Formula, Space group, System, Functional, Cell volume per atom [Å³ per atom]
Co4Ni3Cu, Pmmm, at 6 GPa, LDA, 9.9